DFT results

HSE gives zinc aluminum selenide(101) surface (I-42m) (4.9 Å film) a surface energy of 0.42 J/m².
vdW-DF3-opt2 gives the (110) face of Ag-Zn compound Ag4Zn (C2/m) (10.2 Å film) (remark: doubtful: it includes the strain energy of another functional's geometry) a surface energy of 1.24 J/m².